Q: What does N12 give for monoclinic PtPd₃Ni₄ [#8] (spin-unpolarized)?
A: The DOS near E_F (about ±0.4 eV) is 2.100 states/eV per atom.

Task: estimate the PET-OMat-S (machine-learned potential) result for tetragonal Fe₆RuGe [#123].
Answer: atomic volume 12.0 Å³ per atom

Task: estimate the PET-MAD-S 1.6 (machine-learned potential) result for Hg2Cd4S3Se3 [P3m1] (+0.8% biaxial strain in the (0001) plane).
Answer: atomic volume 27.6 Å³ per atom

Q: What does OFR2 give for trigonal NiAgCuAl₅ [#156]?
A: The E_form is -0.17 eV per atom.

Q: What does evGW0@PBEsol give for tetragonal Cs₂TaOCl₅ [#107]?
A: The computed bandgap energy is 6.12 eV.

Q: What does CHGNet 0.3.0+D3(BJ) (machine-learned potential) give for monoclinic gallium vanadate [#12]?
A: The G_Hill is 38.39 GPa, the modulus of elasticity (Hill average) is 103.6 GPa, the ν_VRH is 0.349, the polycrystalline longitudinal elastic wave velocity v_l is 6.140 km/s, the transverse sound velocity v_t of the polycrystalline aggregate is 2.957 km/s and the Debye temperature derived from elastic moduli is 436.7 K.

Task: estimate the PBEsol result for tetragonal Fe₃PdNi₁₂ [#123].
Answer: transverse sound velocity v_t of the polycrystalline aggregate 3.320 km/s and Debye temperature derived from elastic moduli 498.9 K

Task: estimate the PBEsol+SOC result for tetragonal Co₂Ni₉As [#123] (-2.4% biaxial strain parallel to (001)).
Answer: magnetic moment per atom 0.64 μB per atom

Q: What does r2SCAN give for orthorhombic LaAuSbBi [#25] (-1% strain applied along the [001] axis)?
A: The unit-cell edge length a is 4.575 Å, the unit cell dimension b is 4.577 Å, the unit-cell edge length c is 10.42 Å, the mass density is 10.15 g/cc, the mean nearest-neighbour distance is 3.079 Å and the minimum first-shell coordination distance d_min of Bi is 2.973 Å.

Q: What does r2SCAN+D3(BJ)-ATM give for monoclinic C₆F₄Cl₂ [#14]?
A: The minimum optical phonon frequency ω_min at the Γ point (imaginary modes negative) is 21.96 cm⁻¹, the ⟨ε_∞⟩ is 2.437 and the static refractive index n(0) averaged over directions is 1.561.

Q: What does r2SCAN+rVV10 give for trigonal W₂Ti₂STe₇ [#156]?
A: The mass density is 7.478 g/cc, the mean nearest-neighbour distance is 2.703 Å, the unit-cell edge length a is 3.581 Å, the unit-cell edge length c is 27.77 Å and the average of the 6 shortest interatomic distances from the Ti site is 2.751 Å.

Task: estimate the HSE06 result for cubic NaCaSb [#216].
Answer: E_form -0.87 eV per atom

Q: What does PBEsol give for rhombohedral LiNiC₂O₆ [#148]?
A: The atomic volume is 8.7 Å³ per atom.

Task: estimate the HSE06+D3 result for ZrTeFI [P1].
Answer: mass density 5.953 g/cc, mean nearest-neighbour distance 2.608 Å, unit-cell edge length a 7.866 Å, unit cell dimension b 7.888 Å and unit-cell edge length c 8.822 Å

Task: estimate the r2SCAN result for α-Sn [Fd-3m].
Answer: DOS near E_F (about ±0.2 eV) 0.030 states/eV per atom, G_Hill 25.33 GPa, modulus of elasticity (Hill average) 63.45 GPa, C11 66.53 GPa, C12 30.79 GPa and C44 32.01 GPa
In experiments on it, the C11 is 69 GPa (semiconducting form), the C12 is 29.3 GPa (gray tin) and the C44 is 36.2 GPa (gray tin, 300 K). In experiments on Sn (I41/amd), the shear modulus is 20 GPa and the Young's modulus is 49.9 GPa (cast).

Task: estimate the PBEsol result for orthorhombic TiTaRe₃ [#42] (external pressure of 5 GPa).
Answer: DOS near E_F (about ±0.2 eV) 0.615 states/eV per atom

Task: estimate the LDA result for orthorhombic calcium zirconium selenide [#62] (remark: doubtful: it includes the strain energy of another functional's geometry).
Answer: E_form -1.66 eV per atom

Q: What does rSCAN give for cubic Rb₂LiRhF₆ [#225]?
A: The E_form is -2.62 eV per atom.

Q: What does PBEsol+U give for monoclinic manganese pyrophosphate [#14]?
A: The magnetic moment per atom is 0.91 μB per atom.

Q: What does vdW-DF2 give for monoclinic Al₇P₂As₃Sb₂ [#8]?
A: The average electron effective mass is 0.38 m_0.

Task: estimate the HSE06 result for orthorhombic Sn₄C₃O [#65].
Answer: computed bandgap energy 0.00 eV

Task: estimate the AM05 result for cubic Cr₆IrRh [#200] (remark: doubtful: it includes the strain energy of another functional's geometry).
Answer: E_form 0.00 eV per atom

Task: estimate the r2SCAN result for monoclinic ZrTa₃C₄ [#12] (+1.6% strain applied along the [100] axis).
Answer: maximum first-shell bond length around zirconium 2.318 Å and avg. transverse strain ε_T -0.385 %

Task: estimate the HSE06 result for cubic La₃Cu₃Sb₄ [#220].
Answer: computed bandgap energy 0.54 eV